Computed values

Task: estimate the PBEsol on HSE06 geometries result for a substitutional rhodium impurity in cubic diamond (C) (charge 0, spin 1/2, about C3v symmetry, nucleus: Rh with 12 C at 1.83 to 2.57 Å, part of the defect, 1.83 Å from the atom with the most spin).
Answer: spin density integrated over the atom's Voronoi cell 0.265 electrons